[r2SCAN meta-GGA] (10-13)-oriented NiCuSb2 surface in #164, non-spin-polarized: surface energy = 0.80 J/m²